{"compound": "tungstenite (WS2)", "space_group": "P6_3/mmc", "system": "Ta–H defect pair (Ta(W)–H(i)), 2H polytype, experimental lattice constants, charge state 0", "method": "r2SCAN meta-GGA", "remark": "such values missed their lab check, which had only other elements", "initial-state contribution to the S 2p XPS binding-energy shift from the pristine crystal, averaged over 4 atoms 2.3 Å from the defect centre [eV]": -0.18, "initial-state contribution to the W 4f XPS binding-energy shift from the pristine crystal, averaged over 2 atoms 2.4 Å from the defect centre [eV]": 0.34, "initial-state S 2p core-level binding energy shift relative to the pristine crystal, averaged over 2 atoms at 3.2 Å from the defect center (lower value of 2 inequivalent site types at that distance) [eV]": -0.28, "sulfur 2p initial-state chemical shift in binding energy, referenced to the perfect lattice and averaged over the 2 atoms in the higher-valued of 2 distinct sets lying 3.2 Å from the centre of the defect [eV]": 0.14, "initial-state contribution to the W 4f XPS binding-energy shift from the pristine crystal, averaged over 2 atoms 3.3 Å from the defect centre [eV]": -0.06, "initial-state contribution to the W 4f XPS binding-energy shift from the pristine crystal, averaged over 2 atoms 4.0 Å from the defect centre [eV]": -0.12}
{"compound": "first intermediate in the aqueous oxidation of the Ge-Ge bond of Ge(OH)2F-GeH3 (a cluster model of germanium) by peracetic acid", "system": "3 further explicit waters, etchant at 1 mol/L, multistep oxidation; at this point: adduct", "method": "B3LYP-D4/C-PCM", "Ge–Ge_LG distance (LG: leaving group) [Å]": 2.436}
{"compound": "hydroxylated α-cristobalite SiO2(101) with 4.9 single silanols per nm²", "system": "reaction O-Zr(NMe2)3* + NH2 → O-Zr(NMe2)2(NMeCH2)* + NH3 (hydrogen abstraction by a radical; following O-H* + Zr(NMe2)4 → O-Zr(NMe2)3* + HNMe2; the grafted Zr is bonded to one O and one OH of the surface), surface cell area 1.63 nm²", "method": "rev-vdW-DF2//r²SCAN+rVV10", "remark": "not checked against measurements; a lower path may exist; depends on whether the radical takes a hydrogen bond; the starting surface has a lower form", "energy barrier measured from the adsorbed state [eV]": -0.06, "E_TS − E(separated reactants) [eV]": -0.27, "reverse barrier from the adsorbed products [eV]": 0.99, "E_a,overall incl. desorption (largest energy increase from any state to a later one) [eV]": 0.13}
{"compound": "wurtzite GaN", "system": "Fe–vacancy defect pair (Fe(Ga)–V(Ga)), most stable configuration of each charge state", "method": "HSE06 hybrid DFT", "remark": "the spin is unsure; not checked against measurements", "relaxation volume of the defect with charge 0 [Å3]": 3.6, "formation energy sensitivity to equibiaxial tensile strain in the (001) plane for the defect with charge 0, ∂E_form/∂ε [meV/%]": -82, "rate of change of the formation energy with uniaxial-stress tensile strain along [100], q = 0, lowest value over orientations [meV/%]": -30, "maximum ∂E_form/∂ε over orientations, uniaxial tension along [100] with lateral relaxation, charge state 0 [meV/%]": -23}
{"compound": "HfZrO4", "space_group": "Pc", "system": "Al–H defect pair (Al(Hf)–H(i)), polar orthorhombic phase, Hf and Zr in alternate (001) planes, charge +1, spin 1/2, about C1 symmetry, nucleus: Zr with 7 O at 2.04 to 2.29 Å, 2.28 Å from the atom with the most spin", "method": "HSE06 hybrid DFT", "remark": "a lower, rearranged state exists; the isotropic part is numerically unsure by about 3 MHz; the isotropic part lacks core polarization", "isotropic component of the ⁹¹Zr hyperfine tensor [MHz]": 8.90}
{"compound": "F-43m ZnSe containing 3.4×10²⁰ cm⁻³ of I_Se defects (1.56% of Se sites)", "system": "without spin-orbit coupling, periodic arrangement of neutral dopant atoms, undoped bulk r2SCAN cell dimensions", "method": "TASK on r²SCAN geometries", "remark": "not checked against measurements", "ΔE_VBM (doped minus undoped, host cores aligned) [eV]": -0.024, "spectral weight retained by the valence band edge [%]": 98, "I share of the VB edge [%]": 0.4, "E_C(doped) − E_C(undoped) with the host cores aligned [eV]": -0.037, "band-unfolding weight of the CBM state [%]": 99, "I character of the CBM [%]": 0.5}
{"compound": "amorphous ternary oxide containing gallium and zinc in a mole ratio of 2 to 1", "system": "Zn atom (bonded to 4 O at 1.93 to 1.98 Å), undefected host, quenched structure no. 6", "method": "r²SCAN with semicore states", "remark": "such values missed their lab check; a learned potential made the glass", "C_Q (e²qQ/h) of ⁶⁷Zn [MHz]": -17.0}
{"compound": "In-Ga-Zn oxide (amorphous, 1:4:1 metal atomic ratio)", "system": "O atom (bonded to 1 In and 2 Ga; 2.65 Å from the defect) at interstitial H (charge -1; as H on metal; nearest metals Ga at 1.8 Å, In at 1.9 Å, Ga at 2.8 Å, Ga at 3.0 Å and Zn at 3.2 Å)", "method": "r2SCAN meta-GGA", "remark": "such values missed their lab check; a learned potential made the glass; usually not the lowest form at this charge", "¹⁷O NMR quadrupolar coupling parameter C_Q [MHz]": 6.02, "quadrupolar asymmetry parameter η_Q": 0.12}